{"compound": "Co2 O5 V1", "space_group": "No. 15", "method": "r²SCAN+U", "density [g/cm³]": 4.46, "energy above competing phases [meV/atom]": 91}
{"compound": "Ag3 B2", "space_group": "No. 123", "method": "DFT (r2SCAN)", "density [g/cm³]": 8.23, "energy above competing phases [meV/atom]": 393, "cohesive energy [eV/atom]": 3.81, "states at Fermi level [per eV per atom]": 0.26}
{"compound": "Fe1 Ga3 O6", "space_group": "No. 187", "method": "r²SCAN+rVV10", "density [g/cm³]": 5.86, "energy above competing phases [meV/atom]": 97, "cohesive energy [eV/atom]": 5.06}
{"compound": "Co1 Mn2 Si3", "space_group": "No. 193", "method": "DFT (r2SCAN)", "density [g/cm³]": 5.85, "energy above competing phases [meV/atom]": 157, "cohesive energy [eV/atom]": 4.44, "states at Fermi level [per eV per atom]": 0.46}
{"compound": "V3Se4", "space_group": "C2/m", "method": "r²SCAN+rVV10", "density [g/cm³]": 5.83, "cohesive energy [eV/atom]": 4.71, "states at Fermi level [per eV per atom]": 0.101}
{"compound": "Bi2 S6 Sn1 Zr1", "space_group": "No. 11", "method": "r²SCAN+rVV10", "density [g/cm³]": 5.37, "energy above competing phases [meV/atom]": 39, "cohesive energy [eV/atom]": 4.14}
{"compound": "In2 O5 Sn2", "space_group": "No. 115", "method": "r²SCAN+rVV10", "density [g/cm³]": 6.69, "energy above competing phases [meV/atom]": 163, "cohesive energy [eV/atom]": 4.49, "states at Fermi level [per eV per atom]": 0.03}
{"compound": "Ta2O3", "space_group": "R-3", "method": "DFT (r2SCAN)", "density [g/cm³]": 10.00, "energy above competing phases [meV/atom]": 17, "cohesive energy [eV/atom]": 7.48}
{"compound": "Br1 F4 K3 Se1 Zr1", "space_group": "No. 107", "method": "DFT (r2SCAN)", "density [g/cm³]": 2.97, "energy above competing phases [meV/atom]": 36, "cohesive energy [eV/atom]": 4.46}
{"compound": "Ti8C2N3", "space_group": "C2/m", "method": "DFT (r2SCAN)", "density [g/cm³]": 4.84, "energy above competing phases [meV/atom]": 30, "cohesive energy [eV/atom]": 6.48, "states at Fermi level [per eV per atom]": 0.51}
{"compound": "Fe2CuAuP2", "space_group": "P21/m", "method": "r²SCAN+rVV10", "density [g/cm³]": 9.68, "energy above competing phases [meV/atom]": 291, "cohesive energy [eV/atom]": 4.20, "states at Fermi level [per eV per atom]": 0.43}
{"compound": "Co1 F3", "space_group": "No. 15", "method": "r²SCAN+U", "density [g/cm³]": 4.01, "experiment": "Co1 F3 (phase not stated): density 3.88 g/cm³ (hexagonal crystals)"}
{"compound": "NiSc2SbO6", "space_group": "P-31m", "method": "r²SCAN+U+rVV10", "density [g/cm³]": 4.97, "energy above competing phases [meV/atom]": 336, "states at Fermi level [per eV per atom]": 0.18}
{"compound": "F4 Fe1 Nb1 O2", "space_group": "No. 156", "method": "r²SCAN+U+rVV10", "density [g/cm³]": 3.42, "energy above competing phases [meV/atom]": 44}
{"compound": "Co1 Si1 Te4", "space_group": "No. 10", "method": "r²SCAN+rVV10", "density [g/cm³]": 6.75, "energy above competing phases [meV/atom]": 80, "cohesive energy [eV/atom]": 3.39, "states at Fermi level [per eV per atom]": 0.42}
{"compound": "Ga2SbAs3", "space_group": "Cm", "method": "r²SCAN+rVV10", "density [g/cm³]": 5.62, "energy above competing phases [meV/atom]": 80, "cohesive energy [eV/atom]": 3.22, "states at Fermi level [per eV per atom]": 0.13}
{"compound": "InC", "space_group": "Pcc2", "method": "r²SCAN+rVV10", "density [g/cm³]": 6.01, "energy above competing phases [meV/atom]": 18, "cohesive energy [eV/atom]": 5.16, "states at Fermi level [per eV per atom]": 0.23}
{"compound": "Gd2 O5 Sn1", "space_group": "No. 8", "method": "r²SCAN+rVV10", "density [g/cm³]": 7.68, "energy above competing phases [meV/atom]": 71, "cohesive energy [eV/atom]": 6.37}
{"compound": "Au2 O3 Sn2", "space_group": "No. 6", "method": "r²SCAN+rVV10", "density [g/cm³]": 10.65, "energy above competing phases [meV/atom]": 106, "cohesive energy [eV/atom]": 4.47, "states at Fermi level [per eV per atom]": 0.11}
{"compound": "Cu3 Ru3 Ti4", "space_group": "No. 123", "system": "no spin", "method": "DFT (r2SCAN)", "density [g/cm³]": 8.23, "cohesive energy [eV/atom]": 5.43, "states at Fermi level [per eV per atom]": 0.598}
{"compound": "Cu6 La7 Lu1 O21", "space_group": "No. 148", "method": "r²SCAN+U", "density [g/cm³]": 7.37, "energy above competing phases [meV/atom]": 48}
{"compound": "IrWSe5", "space_group": "P-1", "method": "r²SCAN+rVV10", "density [g/cm³]": 8.55, "energy above competing phases [meV/atom]": 60, "cohesive energy [eV/atom]": 4.61, "states at Fermi level [per eV per atom]": 0.19}
{"compound": "Co4 Ga1 Lu4 Tl3", "space_group": "No. 25", "method": "DFT (PBEsol)", "density [g/cm³]": 11.83, "states at Fermi level [per eV per atom]": 1.02}
{"compound": "Au4 Cu2 O3", "space_group": "No. 5", "method": "DFT (r2SCAN)", "density [g/cm³]": 13.43, "energy above competing phases [meV/atom]": 34, "cohesive energy [eV/atom]": 3.69, "states at Fermi level [per eV per atom]": 0.26}